Simulation summary

Co (space group P6₃/mmc, hexagonal), ledge along [0001] on the (101̄0)-oriented surface, vicinal surface: (41̄3̄0), unreconstructed, step height: one layer, terrace width: 8.6 Å, terrace termination: short d12, edge termination: 2nd lowest PBEsol energy, min. CN: 5 (Co) by r2SCAN+rVV10 on rescaled PBEsol geometries (remark: this method missed its lab check; a single point with large forces left, so relaxing it would change the energy) -> step formation energy per period 1024 meV, step formation energy per length 255.7 meV/Å
TiN (space group Fm3̄m, cubic), [112̄]-oriented open step on the nitrogen-terminated (111) face, step of single-layer height, not reconstructed, (7 11 9) vicinal model, terrace width = 13.4 Å, energetically preferred edge termination (PBEsol, midpoint chemical potentials), lowest edge coordination number 3 at N, step excess ΔN_N = −1 per period with respect to bulk and terraces by LDA on rescaled PBEsol geometries (remark: the same calculation in r2SCAN+rVV10 missed its lab check; the unreconstructed terrace may be unstable against steps) -> step formation energy per period (chemical potentials midway between the pure elements' limits) -2001 meV, step formation energy per length (chemical potentials midway between the pure elements' limits) -390.7 meV/Å, step formation energy per period (Ti-rich, at pure Ti's chemical potential) -4179 meV, step formation energy per period (N-rich, at pure N's chemical potential) 177 meV